Simulation summary

GFN1-xTB (tight binding) run on anatase titania, ε_biax = +0.8% in the (100) plane (remark: doubtful) finished: hole effective mass m_h* harmonically averaged over directions = 1.165 mₑ [expt.: unstrained TiO2 (anatase, I41/amd): hole mass = 0.8 m_e (298 K)]
rev-vdW-DF2 run on trigonal ZrHf3S8 in P-3m1, #164 finished: hole effective mass m_h* harmonically averaged over directions = 0.745 mₑ